hydroxylated (-111) surface of monoclinic HfO2 with 2.3 terminal and 2.3 bridging OH groups per nm², C atom (bonded to 3 H and Si; one of 3 alike) of intact adsorbed SiMe3(OH), areal coverage of 0.76 per square nanometer by HSE06 ΔSCF on r²SCAN+rVV10 geometries (remark: not checked against measurements) => core-level C 1s binding-energy shift (relative to C bonded to 3 H and Si in gaseous SiMe3(OH)) -0.45 eV
hydroxyl-terminated α-Al2O3(0001) at a bridging OH coverage of 15.3 nm⁻², C atom (in a molecule with no bond to the surface; bonded to 3 H and C) of intact adsorbed SiMe3(OEt), areal coverage of 0.73 per square nanometer by r²SCAN ΔSCF on r²SCAN+rVV10 geometries (remark: not checked against measurements) => core-level C 1s binding-energy shift (relative to C bonded to 3 H and C in gaseous SiMe3(OEt)) -0.82 eV, initial-state part of the C 1s shift (relative to C bonded to 3 H and C in gaseous SiMe3(OEt)) 0.14 eV, final-state (screening) part of the C 1s shift (relative to C bonded to 3 H and C in gaseous SiMe3(OEt)) -0.96 eV
bare (-111) surface of monoclinic ZrO2, C atom (bonded to 3 H and N; C-N 1.46 Å) of intact adsorbed Sn(NMe2)4, areal coverage of 0.75 per square nanometer by PBEsol ΔSCF on r²SCAN+rVV10 geometries (remark: not checked against measurements) => core-level C 1s binding-energy shift (relative to C bonded to 3 H and N in gaseous Sn(NMe2)4) -0.32 eV
α-cristobalite-type SiO2(101) with a surface fluorine concentration of 4.9 × 10¹⁸ atoms m⁻², C atom (bonded to 2 H, N and C; C-N 1.46 Å, C-C 1.53 Å; one of 3 alike) of intact adsorbed Hf(NEtMe)4, areal coverage of 0.61 per square nanometer by HSE06 ΔSCF on r²SCAN+rVV10 geometries (remark: not checked against measurements) => core-level C 1s binding-energy shift (relative to C bonded to 2 H, N and C in gaseous Hf(NEtMe)4) 0.52 eV